DFT results

hexagonal TaN (tantalum mononitride) (space group P-62m), interstitial Ti (Ti_{i}) diffusion by optB86b-vdW on r²SCAN geometries (remark: not checked against measurements; may not be converged with the cell's size) → solution energy at the highest saddle (against bulk Ti) 9.02 eV
bixbyite In2O3 (space group Ia-3), N on O's site next to Ti on In's site, charge +3, C1 symmetry, local vibrational mode: the 2nd highest of 2 found about its light atoms, mainly a stretch of Ti-N by DFT-r2SCAN (remark: its lab check passed, but had no case like this; may lie within the host's longitudinal optical band) → isotope shift of the harmonic wavenumber (¹⁵N in place of ¹⁴N at the defect's N) -2.6 cm-1, isotope shift of the harmonic wavenumber (⁴⁶Ti in place of ⁴⁸Ti at a Ti 1.98 Å from the defect's N) 1.8 cm-1
diffusion of the Co vacancy along the coincidence interface of B20 CoSi(001) with Ti(0001), matched at 6:15 surface cells, rotated by 0°, Ti strained by 3.4% and -0.5% by DFT-PBEsol (remark: the same calculation in r2SCAN missed its lab check; an idealized interface; metastable, as the host can rebuild around the defect; not relaxed in its magnetic state; the saddle's electronic state is unsure; the interface was relaxed in a higher electronic state) → migration barrier in the easiest direction minus the bulk's -0.69 eV, migration barrier in the easiest direction minus the bulk's, plus the segregation energy -1.10 eV
NiF2(110), reaction Ni* + 2 F* + 2 SiH4(g) → Ni vacancy + NiH2(g) + 2 SiH3F(g) at a top Ni atom (originally bonded to 5 F), 1.20 nm² surface cell by r²SCAN+rVV10 (remark: this method missed its lab check on which materials etch; another spin state is close in energy) → overall reaction energy per atom removed 5.27 eV
melt-quenched amorphous InGaZnO4 (quench rate 3 K/ps), In atom (bonded to 5 O; 2.62 Å from the defect) (the lower in coupling of 2 such) at interstitial H (charge +1; as a hydroxyl; nearest metals In at 2.6 Å, In at 2.6 Å, In at 2.6 Å, Zn at 2.7 Å and Zn at 3.0 Å) by DFT-r2SCAN (remark: such values missed their lab check, which had only other elements; a learned potential made the glass) → quadrupole coupling C_Q of ¹¹⁵In -216 MHz, field-gradient asymmetry η 0.47
a bilayer of WSSe (S-W-Se from the bottom) on WSSe (Se-W-S from the bottom) sliding from AbA BcB to AbA CaC stacking, at -4% biaxial strain, sites lettered from the bottom, anions in capitals by optB86b-vdW (remark: not checked against measurements) → lattice constant (fixed at the lone layer's with this strain) 3.102 Å, change in the electrostatic potential step (vacuum above minus below) 112.6 mV, switchable 2D polarization (half the magnitude of the change in the vertical dipole per area) 0.498 pC/m, 2D elastic constant C11 of one layer 188.8 N/m, 2D elastic constant C12 of one layer 34.9 N/m
cubic PtAl2 (platinum dialuminide) (space group Fm-3m), Re at the Al position, chemical-potential range limited by precipitation of the pure elements or by vacancies forming spontaneously, without other compounds as competing phases by optB86b-vdW on r²SCAN geometries (remark: not checked against measurements) → solution energy (Pt-rich, Re from bulk Re) 1.54 eV, solution energy (Al-rich, Re from bulk Re) 2.86 eV
α-aluminium oxide (space group R-3c), Ca–Hf defect pair (Ca_{Al}–Hf_{Al}), charge +1, spin 1/2, about C1 symmetry, nucleus: Ca with 6 O at 2.06 to 2.41 Å, part of the defect, 4.07 Å from the atom with the most spin by DFT-HSE06 (remark: the isotropic part lacks core polarization) → principal ⁴³Ca hyperfine value (smallest in size) -8.85 MHz, principal ⁴³Ca hyperfine value (middle in size) -8.86 MHz, principal ⁴³Ca hyperfine value (largest in size) -19.7 MHz
amorphous In-Ga-Zn oxide (In:Ga:Zn = 2:1:2), O atom (bonded to 1 In, 1 Ga and 2 Zn; 3.17 Å from the defect) at an O vacancy with one H 2.3 Å away (charge -1; as H on metal; the missing O was bonded to 2 In and 1 Zn; the metals nearest to the vacant site are In at 1.6 Å, In at 1.8 Å, Zn at 2.3 Å, Zn at 2.8 Å and Zn at 3.3 Å) by LAK on r²SCAN geometries (remark: such values missed their lab check; a learned potential made the glass; metals trap two of the electrons, and in HSE06 such forms are almost never as stable as charge +1) → quadrupole coupling C_Q of ¹⁷O 1.50 MHz
Pb-doped β-Ga2O3 (C2/m, 1.67% of Ga sites substituted, 6.3×10²⁰ cm⁻³), dopants: neutral and periodic, site neighbors: 6 O, lattice: undoped r2SCAN, site symmetry: m, SOC: off by TASK on r²SCAN geometries (remark: not checked against measurements; another form is close in energy, and other methods may prefer it) → theoretical mean energy of the minority-spin Pb s level in the gap (above the valence band edge) 3.11 eV, theoretical bottom of the minority-spin Pb s level in the gap (above the valence band edge) 3.02 eV, theoretical top of the minority-spin Pb s level in the gap (above the valence band edge) 3.13 eV, filling of the minority-spin Pb s level in the gap 0.0 %, share on Pb of the minority-spin Pb s level in the gap 40 %
Zn-site-doped ZnTe (F-43m) with 5.6×10²⁰ Cu atoms per cm³ (3.12% of that sublattice), neutral dopants in a periodic supercell, lattice constants fixed at the undoped r2SCAN+rVV10 values, without SOC by DFT-r2SCAN (remark: not checked against measurements) → mean energy of the Cu d level in the valence band (above the valence band edge) -0.42 eV, bottom of the Cu d level in the valence band (above the valence band edge) -0.64 eV, top of the Cu d level in the valence band (above the valence band edge) -0.22 eV, filling of the Cu d level in the valence band 100 %, share on Cu of the Cu d level in the valence band 31 %
zinc-blende InP (space group F-43m), Si on In's site next to a vacancy of In, charge -2, atom: P with 3 In at 2.52 to 2.53 Å, 2.2 Å from the defect by r²SCAN ΔSCF (remark: such values missed their lab check, which had only other elements; one k-point can split like atoms by about 0.3 eV) → core-level P 2p binding-energy shift (relative to the perfect crystal) -1.07 eV, initial-state part of the P 2p shift (relative to the perfect crystal) -1.04 eV, final-state (screening) part of the P 2p shift (relative to the perfect crystal) -0.03 eV
Si(111), with one OH on each top Si atom, reaction O-H* + AlMe3 → O-AlMe2* + CH4 (first ligand exchange), 1.15 nm² supercell by r²SCAN+rVV10 (remark: this method missed its lab check on barriers) → activation barrier (from the adsorbed state) 0.48 eV, transition-state energy (relative to the separated reactants) -0.73 eV, reverse barrier (from the adsorbed products) 1.48 eV
amorphous SiOₓ with x = 1.5 (modelled as Si44O66), reaction Si-O + HCl → Si-Cl + H-O of one molecule with one Si-O bond, at one 1.66 Å bond picked for a low transition state, with the attacked Si bonded to 3 O and 1 Si, and the leaving O to 2 Si at an angle of 121° to the bond by rev-vdW-DF2 on r²SCAN+rVV10 geometries (remark: barely checked against measurements; the glass is a bond-switching model; probably about 0.2 eV too low, to judge by coupled cluster on molecules; a higher saddle may lie on the way) → transition-state energy (relative to the free gas and the empty glass) 0.57 eV, activation barrier (from the molecule's lowest state beside the bond) 0.59 eV
Mo(110) with a (2×1) half-layer of O in threefold hollows, band of the scissor of NH2 bonded to Mo and N (one mode per cell) at the reacting site after the step N2H4 → NHNH2* + H* (N2H4 dissociates at a bond to H), cell area 1.1 nm² by DFT-PBEsol (remark: not checked against measurements; the product may have lower forms) → infrared intensity (per cell, field normal to the surface) 19 km/mol
gaseous Ru(Me-amd)(OOH)(CO)2, Me-amd: N,N'-dimethylacetamidinate by ωB97X-D3(BJ) → dipole moment 5.64 D
monoclinic hafnium dioxide (space group P2_1/c), W–Zr defect pair (W_{Hf}–Zr_{Hf}), charge +1, spin 1/2, about C1 symmetry, nucleus: O with 1 W at 2.09 Å and 3 Hf at 2.19 to 2.31 Å, 2.09 Å from the atom with the most spin by DFT-HSE06 → principal ¹⁷O hyperfine value (smallest in size) 5.18 MHz, principal ¹⁷O hyperfine value (middle in size) 6.85 MHz, principal ¹⁷O hyperfine value (largest in size) -11.2 MHz, core-polarization part of the isotropic ¹⁷O hyperfine coupling 2.75 MHz
hafnon (hafnium orthosilicate), Au at the Si position by DD-RSH-CAM → distance from the Au atom to its nearest neighbour, O (charge -2) 1.91 Å, displacement of the Au atom from the lattice site (charge -2) 0.69 Å, distance from the Au atom to its nearest neighbour, O (charge -3) 1.93 Å, displacement of the Au atom from the lattice site (charge -3) 0.88 Å
*SiBr3CH3 → *SiBr2CH3 + *Br on Mo5Si3(110) (Si-terminated) by rev-vdW-DF2 (remark: DFT didn't follow the whole path) → Si-Br distance in the transition state (breaking bond) 2.62 Å, magnitude of the transition state's imaginary frequency (rigid slab) 54 cm-1, net Bader charge on the adsorbate in the transition state -0.27 e, zero-point correction to the forward barrier -0.03 eV
Mo2C (space group Pbcn), Cl trapped at a vacancy of Mo, Cl next to 3 Mo and 4 C, host C displaced off the lattice sites by r²SCAN+rVV10 on rescaled r²SCAN geometries (remark: not checked against measurements; the lowest interstitial has a host atom off its site, which may take a high barrier to reach; in the undisturbed crystal it would dissolve less, bind to vacancies more strongly and perhaps move faster) → binding energy of interstitial Cl to the vacancy (positive if they attract, without zero-point energy) 4.12 eV, binding energy of interstitial Cl to the vacancy (positive if they attract, with zero-point energy from r2SCAN) 4.13 eV
GaN (gallium(III) nitride), Fe in an interstitial position, +3 charge state with 5 unpaired e⁻ by DFT-HSE06 → on-site force constant of Fe (softest direction) 14.9 eV/Å², on-site force constant of Fe (intermediate direction) 20.1 eV/Å², on-site force constant of Fe (stiffest direction) 20.1 eV/Å²
beta-gallia, K at the Ga position, octahedral Ga site, -2 charge state, phonon-carrier scattering neglected, defect concentration 1×10²⁰ cm⁻³, 300 K, RTA by r²SCAN + T-matrix and Boltzmann transport (remark: this method missed its lab check on dopants that give free carriers; the defect's scattering is probably a little low) → phonon frequency (below which 50% of the heat is carried) 2.0 THz, phonon mean free path (below which 50% of the heat is carried) 76 nm
tetragonal TiAl3 (titanium trialuminide) (space group I4/mmm), S in an interstitial position, 1 bar S2 atmosphere, in the absence of compound formation by r²SCAN+rVV10 on rescaled r²SCAN geometries (remark: not checked against measurements) → log10 of the solubility in S atoms per host atom (100 °C) -22.8, log10 of the solubility in S atoms per host atom (400 °C) -15.0, log10 of the solubility in S atoms per host atom (800 °C) -11.4
one chromium atom adsorbed on a 1T-phase HfS2 monolayer by transition-state theory on HSE06//r²SCAN+rVV10 with r²SCAN+rVV10's prefactor (remark: the same calculation in r2SCAN+rVV10 missed its lab check on barriers; the program warned about an electronic state; may depend on the cell and k-mesh) → rate per path of hopping in the easiest direction (25 °C) 1.9e+06 s⁻¹, rate per path of hopping in the easiest direction (100 °C) 3.6e+07 s⁻¹, rate per path of hopping in the easiest direction (250 °C) 1.1e+09 s⁻¹, rate per path of hopping in the easiest direction (400 °C) 6.9e+09 s⁻¹
transition state of the gas-phase abstraction MoH2(EtCp)2 + H → MoH2(cyclo[C(CH2CH2)CHCHCHCH])(EtCp) + H2, doublet reaction channel by ωB97X-D3(BJ) → C-H distance (breaking bond) 1.39 Å, C-H Mayer bond order (breaking bond) 0.44, H-H distance (forming bond) 0.93 Å, H-H Mayer bond order (forming bond) 0.55
C dangling bond back-bonded to three Si atoms near the interface of SiO2 on the polar (0001) and (000-1) faces of 4H-SiC, 0.8 Å into the 4H-SiC from interface 2, the C face, (000-1), of 4H-SiC against SiO2, total charge +1, reaction: C-F → bare C + F in a nearby bond by HISS (remark: one path at one site in one model; not checked against measurements) → energy of the final state relative to the neutral passivated site alone and a hole at the valence edge of 4H-SiC 2.94 eV
Co adsorbed on free-standing monolayer 1T-SnS2 by rev-vdW-DF2 (remark: the adatom has sunk in, nearly as a split interstitial; such values missed their lab check) → transition level above valence band (+1/0) 0.73 eV, transition level below conduction band (+1/0) 0.75 eV, transition level relative to the vacuum level (+1/0) -6.21 eV
amorphous In-Ga-Zn oxide (In:Ga:Zn = 2:1:3), O atom (bonded to 2 In and 2 Zn; 3.37 Å from the defect) at an O vacancy (charge +2; the missing O was bonded to 2 In and 1 Zn; nearest metals Zn at 2.1 Å, In at 2.4 Å, In at 2.8 Å, Zn at 3.1 Å and Zn at 3.1 Å) by LAK on r²SCAN geometries (remark: such values missed their lab check; a learned potential made the glass; includes a lasting rearrangement of the glass) → quadrupole coupling C_Q of ¹⁷O -2.63 MHz
amorphous In-Zn mixed oxide with a molar In-to-Zn ratio of 1:1, In atom (bonded to 5 O; 2.93 Å from the defect) at an O vacancy holding two H (charge +2; as one H on metal and a hydroxyl; the missing O was bonded to 3 In and 1 Zn; nearest metals Zn at 1.8 Å, In at 2.2 Å, In at 2.3 Å, In at 2.8 Å and In at 3.0 Å) by HSE06 on r²SCAN geometries (remark: such values missed their lab check, which had only other elements; a learned potential made the glass) → quadrupole coupling C_Q of ¹¹⁵In -83 MHz
Ge(111):H with a single H on every topmost Ge atom, Hf atom (in C6H18HfN3; bonded to 3 N, and to Ge of the surface) of the adsorbed product of the step Ge-H* + Hf(NMe2)4 → Ge-Hf(NMe2)3* + HNMe2, 0.80 nm⁻² coverage by r²SCAN ΔSCF on r²SCAN+rVV10 geometries (remark: not checked against measurements; the product may have lower forms; less sure, as electrons probably drifted into a level that the hole pulls down; less sure for a transition metal in a compound) → core-level Hf 4f7/2 binding-energy shift (relative to Hf bonded to 4 N in gaseous Hf(NMe2)4) 0.02 eV, final-state (screening) part of the Hf 4f7/2 shift (relative to Hf bonded to 4 N in gaseous Hf(NMe2)4) -1.46 eV
cubic cadmium(II) sulfide (space group F-43m), K in an interstitial position by HSE06 + a hydrogenic model with r²SCAN's band mass (remark: a lower state may be missing; this method missed its lab check) → transition level above valence band (+1/0) 2.08 eV, transition level below conduction band (+1/0) 0.03 eV
the gas-phase protolysis Rh(OH)2F4 + H2O → Rh(OH)3F3 + HF by PBE0-D3(BJ)//ωB97X-D3(BJ) (remark: the same calculation in ωB97M-V missed its lab check on transition metals' reaction enthalpies) → reaction enthalpy at 298 K -8.3 kJ/mol